Calculated properties

Compound  Symmetry  Case  Functional  Remark  Result
LiU₃O₈  #38  -  DFT-r2SCAN  -  E_f -3.38 eV/atom
Ni32GaB23  Pm  no spin  DFT-r2SCAN  -  volume per atom 8.4 Å3/atom
InSn₂I₅  #140  -  r2SCAN+rVV10  -  shear modulus G 10 GPa; Young's modulus 24 GPa
Cu₃ScSe₃(0001) surface  #148  -  HSE06, as a correction to r2SCAN+rVV10  about 0.8 eV less on a face of like energy  ionization energy (HSE06) 5.95 eV; EA (HSE06, most stable surface) 4.31 eV